Calculated properties

compound, system, functional, remark, "infrared intensity I_⊥ (per cell, field perpendicular to the surface plane) [km/mol]"
low-cristobalite SiO2(101) (single-silanol coverage: 4.9 nm⁻²), "band of the torsion of OH bonded to Si (one mode per cell) at the reacting site before the step O-HfCl3* + HCOOH → O-HfCl2(O2CH)* + HCl (earlier: HfCl4 binds at O-H and loses Cl as HCl), 1.6 nm² cell", rev-vdW-DF2, not checked against measurements, 2.9